Computed values

Within HSE06 (partly with r²SCAN force constants) + T-matrix and Boltzmann transport, a P interstitial in diamond-cubic germanium (Fd3̄m, cubic) ([defect] = 1×10²⁰ cm⁻³, q = -1, ignoring scattering from mobile carriers) (remark: the same calculation in r2SCAN missed its lab check on dopants that give free carriers; rough, as its electronic state depends on the k-points; rough, as an atom is too loosely held to be harmonic) is found to have a relative decrease in lattice thermal conductivity κL at 300 K of 42 % and a defect-induced thermal resistivity at 300 K of 11 m K/kW.
Within ωB97M-V/SMD//B3LYP-D4, Si-Si scission of SiH(OH)-SiH₂ in the ring SiH(OH)(SiH₂)₅ by HF₂⁻, aqueous phase, a-Si cluster model (3 extra explicit H2O, [etchant] = 1 M, associative pathway) (remark: this method missed its lab check) is found to have a Gibbs free energy change from the separated reactants to the product complex at 25 °C of -101.5 kJ/mol.
Within BEEF-vdW on rev-vdW-DF2 geometries, an ordered monolayer of the thiol C11H22S (R-SH → RS* + ½ H2, R = undec-10-enyl) on clean RuAl(110) surface (3.19 molecules/nm², 2 per cell) (remark: not checked against measurements; r2SCAN+rVV10's magnetism here may be an artefact) is found to have a per-molecule reaction energy ΔEr (from the uncoated surface and gaseous reactant, ΔEr < 0 favorable) of -2.35 eV and a Φ_bare of 4.91 eV.
the fluorinated (110) surface of rutile GeO₂ bearing 5.6 terminal and 5.6 bridging F atoms per nm², following uptake of 7.5 HF molecules per nm² (1.07 nm² slab cell) was studied in r²SCAN+rVV10 (remark: a rebuilt layer, which a real surface needn't reach; sensitive to the slab's thickness), where its valence-band maximum (VBM) of the upper half-slab on the absolute vacuum scale equals -9.20 eV and its E_CBM − E_vac for the slab's top half equals -6.38 eV.
Within PBEsol, one adsorbed Mg atom on an Ta(110) substrate (remark: the same calculation in r2SCAN+rVV10 missed its lab check on barriers) is found to have an adatom migration barrier for hopping in the most favourable direction of 0.116 eV.
An Au interstitial in zinc-blende indium phosphide ([defect] = 1×10²⁰ cm⁻³, q = +1, ignoring scattering from mobile carriers) was studied in HSE06 (partly with r²SCAN force constants) + T-matrix and Boltzmann transport (remark: the same calculation in r2SCAN missed its lab check on dopants that give free carriers; the defect's scattering is probably a little low; rough, as an atom is too loosely held to be harmonic), where its phonon heat conductivity at a temperature of 200 K equals 21.1 W/(m·K), its phonon heat conductivity at a temperature of 400 K equals 13.5 W/(m·K) and its phonon heat conductivity at a temperature of 600 K equals 10.1 W/(m·K).
A C atom (in CO; bonded to O, and to Al of the surface) of the adsorbed product of the step CCTBA → CO* + C11H10Co2O5* (CCTBA dissociates at its Co-C bond) on clean α-Al₂O₃(0001) (areal coverage of 0.73 per square nanometer) was studied in r²SCAN on r²SCAN+rVV10 geometries (remark: the product may have lower forms; less sure, as electrons probably drifted into a level that the hole pulls down), where its QTAIM charge of C in the presence of the core hole, including the hole's charge equals 0.56 e and its screening electrons gained by the adsorbate with the core hole (Bader count, which overstates charge transfer) equals 0.43.
Within PBEsol, cation-deficient wurtzite ZnO with 4.17% of cation sites vacant to compensate Zr on 4.17% of cation sites (zero pressure, one Zn₄₄Zr₂O₄₈ SQS, single-domain state) (remark: not checked against measurements; the gap is narrow, which makes responses unsure) is found to have an e33 of 1.00 C/m2, an e31 of -0.60 C/m2, an e15 of -0.46 C/m2 and an e31,f piezoelectric coefficient of a substrate-clamped film of -1.19 C/m2.
gaseous PdF(acac) (name: (acetylacetonato)fluoropalladium) was studied in ωB97M-V//ωB97X-D3(BJ), where its E(cation, optimized) − E(cation, neutral geometry) equals -0.33 eV and its energy change of the anion on relaxation from the neutral geometry equals -0.66 eV.
TiAl3 (I4/mmm) (D022 structure, in tension along [001], other stresses relaxed) was studied in r2SCAN, where its volumetric strain at a tensile strain of 1% equals 0.7 %, its volumetric strain at a tensile strain of 2.5% equals 1.8 %, its volumetric strain at a tensile strain of 5% equals 3.7 %, its volumetric strain at a tensile strain of 7.5% equals 5.7 %, its volumetric strain at a tensile strain of 10% equals 7.8 % and its volumetric strain at a tensile strain of 12.5% equals 9.9 %.
Within r²SCAN+rVV10, the band of the antisymmetric Hf-O stretch of OH bonded to Hf (one mode per cell) at the reacting site before the step Hf-O-H* + Ti(OMe)4 → Hf-O-Ti(OMe)3* + MeOH (earlier: HfCl4 binds at O-H and loses Cl as HCl, then H2O replaces the grafted group's Cl with OH, releasing HCl (three times)) on α-cristobalite SiO₂(101) surface with 4.9 single silanol groups per nm² (1.6 nm² per periodic cell) is found to have an average interatomic distance in the bonds that stretch of 2.026 Å and a bond-parallel Cartesian force constant k∥ between the two bonded atoms of 14.5 eV/Å².
An ordered monolayer of the thiol C2H6S (R-SH → RS* + H*, R = ethyl, H* on a surface anion) on clean wurtzite ZnO(101̄0) slab was studied in rev-vdW-DF2 (remark: not checked against measurements; a small difference, which magnifies errors), where its incremental reaction energy per added molecule (2.98 → 3.98 nm⁻², negative if exothermic) equals -1.8 eV and its incremental reaction energy per added molecule (3.98 → 4.47 nm⁻², negative if exothermic) equals -1.4 eV.
A Cl atom (bonded to Cu of the surface) of reacted SiHCl3 (split into Cl2HSi (on Cu and O) and Cl (on Cu)) on clean Cu₂O(111) (areal coverage of 0.81 per square nanometer) was studied in r²SCAN ΔSCF on r²SCAN+rVV10 geometries (remark: its lab check passed, but had no case like this; another termination may be more stable; the surface is metastable, as it has a lower form; includes a rearrangement of the slab; other products may be lower), where its Cl 2p3/2 BE (vs. E_vac of the adsorbate-free surface, one-point calibration to experiment) equals 203.13 eV.
an O vacancy near the interface of amorphous Al₂O₃ on one-layer MoS₂ (layer: amorphous Al₂O₃, distance from interface 2: 5.3 Å, bonded atoms: 3 Al) was studied in HISS (remark: one site in one model; one charge is only metastable; the same calculation in HSE06 missed its lab check), where its Et − EV (+1/0, ML MoS₂) equals 2.40 eV.
Within DD-PBE0 on r²SCAN+rVV10 geometries, TiO₂:La,W (rutile, 2 La_Ti + 1 W_Ti in 16 f.u.) (most stable of the configurations tested, unstressed, P1 space group) (remark: not checked against measurements; the rutile cell is partly reconstructed; the rutile cell can't hold a distortion that may lower it) is found to have a theoretical VBM–CBM gap of 3.66 eV.
m-phase ZrO₂ (P21/c) containing magnesium at 6.25% and tungsten at 6.25% of all cations (σ = 0, single SQS configuration, Zr₂₈Mg₂W₂O₆₄) was studied in HSE06 on r²SCAN+rVV10 geometries (remark: not checked against measurements), where its theoretical VBM–CBM gap (counting any defect levels) equals 3.94 eV.